Compound, System, Theory, Remark, Result
V_O in TaN(001)/a-HfO2/TaN(001) with 4.8×10¹⁴ cm⁻² extra O, "in a-HfO2, 6.1 Å from the outermost atomic plane of the electrode at interface 2, coordinated by 3 Hf, 8.0×10¹³ cm⁻²", r2SCAN, one site in one model; includes a wider rearrangement of the stack; a lone defect's would differ; not checked against measurements, "E_f at the electrode's EF (O2 molecule reference) 5.32 eV; oxygen scavenging energy of this site, with the O filling an existing N vacancy of the electrode (negative = favorable) 3.41 eV; O transfer energy from this site to the nearer interface (negative = favourable) 2.46 eV"
P replacing Cu at the (101)[010] STGB in θ-CuAl2, one segregated atom for every 0.92 nm² of boundary, r2SCAN, not checked against measurements; a lower structure of the clean boundary exists, "change in Griffith work of interfacial separation per solute atom (Rice-Wang, negative if embrittling), solute at the energetically preferred site on either fracture surface -0.98 eV; W_sep(segregated) − W_sep(clean), solute at the lowest-energy site on either fracture surface -0.17 J m-2; solute segregation energy to the free surface of CuAl2, substitutional bulk reference, most favourable site on either fracture surface (negative favours segregation) -0.99 eV"